| formula | theory | remark | result |
|---|---|---|---|
| hexagonal Sr(0001)/orthorhombic AlGaN₂(100) [wurtzite (11-20)] | r2SCAN+rVV10 | - | smallest cross-interface atomic separation 2.38 angstrom; interfacial dipole -1.79 eV |
| beta-K2SO4-type Cs₂SeO₄ | r2SCAN+rVV10 | - | shear modulus of elasticity 14 GPa; Young's modulus 36 GPa |
| I41md NbP(001) on Fm-3m YN(100) | r2SCAN+rVV10 with HSE06 band edges | this method failed a lab check: a barrier's change between two metals on one substrate | φBn 0.205 eV; φBp 0.860 eV |
| cubic Li(111)/tetragonal NbIr(101) | r2SCAN+rVV10 | - | work of separation 2.10 J/m2; smallest cross-interface atomic separation 2.57 angstrom; junction contact potential -1.49 eV |
| monolayer ZrSe₂ contacted by Sb(0001) | r2SCAN+rVV10 with HSE06 band edges | this method failed a lab check: a barrier's change between two contacts, against spectra | φBn 0.212 eV; φBp 0.830 eV |
| vertical InSe/MoSe₂ heterostructure of monolayers | r2SCAN+rVV10 | - | binding energy Eb 14.1 meV Å⁻²; d_int 3.52 angstrom; interfacial dipole 0.0161 eV |
| orthorhombic Ni₂Si(001)/hexagonal Cr₂AlC(0001) | r2SCAN+rVV10 | - | work of separation 4.64 J/m2; smallest cross-interface atomic separation 2.33 angstrom; junction contact potential 0.270 eV |
| vertical WTeSe/MoSSe heterostructure of monolayers | r2SCAN+rVV10 with HSE06 band edges | - | conduction-band edge of WTeSe above that of MoSSe -0.249 eV |